Calculated properties

Formula	System	Theory	Remark	Result
Si-Si bond cleavage in SiF₃-SiH₂PH₂ by HF₂⁻ in aqueous solution (P-doped Si cluster model)	3 further explicit waters, etchant at 1 mol/L, associative path	r2SCAN-D4/SMD//B3LYP-D4	this method missed its lab check; in ωB97M-V/SMD it lies below a neighboring minimum, so is no barrier from that side	G(TS4) − G(separated reactants) at 25 °C (TS4 involving 2 H transfers) 2.6 kJ mol⁻¹
aqueous-phase scission of the Si-N linkage of the cluster Si(NH₂)₃-N(SiH₃)₂ (model for Si3N4) by H₂O₂, keeping the O-O bond of H₂O₂ unbroken	3 further explicit waters, etchant at 1 mol/L, associative path	PBE0-D3(BJ)/SMD//B3LYP-D4	this method missed its lab check; no saddle was found, so a constrained structure stands in for it	TS4 Gibbs energy ΔG referenced to the separate reactants at 25 °C (Si–N bond rupture) 50.6 kJ mol⁻¹